crystal  system  theory  remark  hopping barrier along [010] [eV]  diffusion activation energy parallel to [010], including the defect formation energy, for the stoichiometric crystal at 300 °C [eV]
Ni vacancy on Ni-terminated δ-Ni2Si(100)  ideal bulk truncation, energetically most favorable termination  RPBE  the same calculation in r2SCAN missed its lab check on pure metals' adatoms  0.94  1.11